Calculated properties

Crystal & Space group & Case & measured & Method & Remark & Result \\
\hline
Sc$_3$Ga & P6$_3$/mmc & - & - & r2SCAN & - & theoretical E$_{gap}$ 0.00 eV \\
TiPtSi$_2$ & Pmmm & - & - & PET-MAD-S 1.6 (machine-learned potential) & doubtful: it relaxed to a cell whose proportions differ from the given one's by over 8% & lowest optical-branch frequency at the BZ center (negative for an imaginary mode) 96.33 cm⁻¹ \\
CuAuIn$_3$ & P2/m & - & - & MACE-MPA-0 (machine-learned potential) & - & VRH shear modulus G 9.43 GPa; Young's modulus (Voigt–Reuss–Hill average) 26.66 GPa; polycrystalline Poisson's ratio ν (Hill average) 0.414; longitudinal sound velocity v$_l$ (polycrystalline) 2.659 km s⁻¹; polycrystalline transverse sound velocity 1.020 km s⁻¹; Θ$_D$ (elastic) 122.6 K \\
ordered Mg$_{0.5}$Zn$_{0.5}$Se & P1 & - & - & HSE06 & - & energy difference ΔE with respect to the Pmc21 ordered configuration 1.664 meV/atom \\
Rh & R-3m & - & Rh (Fm-3m): band gap = 0 eV (a metal, no gap) & r²SCAN+rVV10 & - & theoretical E$_{gap}$ 0.00 eV \\
Mn$_2$FeGa$_3$ & P4/mmm & fixed Mn$_2$FeAl$_3$ cell & - & PBEsol & - & mean NN distance 2.494 angstrom; average distance from the Ga site to its 14 nearest neighbors 2.678 angstrom \\
ScIn$_2$Te$_4$ & R-3m & - & - & rev-vdW-DF2 & - & formation energy from the elements -0.56 eV per atom \\
ordered ZnSn$_{0.75}$Si$_{0.25}$P$_2$ & C2 & (001) in-plane biaxial strain of +1.2% & - & PET-MAD-S 1.6 (machine-learned potential) & - & ΔE vs. the undeformed cell 2.908 meV/atom; average in-plane stress (tensile positive) 1.763 GPa \\
Ir$_5$CoAl$_4$ & P4/mmm & - & - & LDA & - & density of electronic states g(E) within roughly 0.2 eV on either side of the Fermi level 0.547 states/eV per atom; spin polarization near E$_F$ -59.53 %; maximum site-projected spin moment 1.887 μ_B \\
SnCdSe$_2$ & P4/mmm & - & - & r2SCAN & - & density of electronic states g(E) within roughly 0.2 eV on either side of the Fermi level 0.171 states/eV per atom; average v$_F$ 7.400 10⁵ m/s \\
CsCl-type CoSi & - & - & - & r²SCAN+SOC & - & magnetic moment 0.46 Bohr magnetons per atom \\
CsGeN & P4/nmm & - & - & PET-MAD-S 1.6+D3(BJ) (machine-learned potential) & - & lowest optical-branch frequency at the BZ center (negative for an imaginary mode) 48.03 cm⁻¹ \\
MnGa2Al6 & P-62m & -2% uniaxial strain along [0001] & - & HSE06 & - & theoretical E$_{gap}$ 0.00 eV \\
Al$_7$As$_5$Sb$_2$ & R3m & - & - & r2SCAN & - & electron effective mass 0.34 m₀ \\
C$_{28}$H$_{12}$F$_4$N$_4$O$_2$S$_2$ & P-1 & pressure: 1 GPa & - & HSE06+D3 & doubtful & electron effective mass 1.83 m₀ \\
CaMgCu$_2$P$_2$ & P-3m1 & - & - & PBEsol & - & density of electronic states g(E) within roughly 0.2 eV on either side of the Fermi level 0.084 states/eV per atom \\